First-principles data

At the r²SCAN+rVV10 level, Fm-3m Ag(100)/P4/nmm SnO(001) (remark: this method failed a lab check: work of separation) shows a work of separation of 0.870 J/m².
At the r²SCAN+rVV10 with HSE06 band edges level, R-3m Bi2Te3(0001) on a R-3m KNdTe2(0001) substrate (remark: 4f levels left out) shows a valence offset (film less substrate) of -0.815 eV and a conduction offset (film less substrate) of -2.14 eV.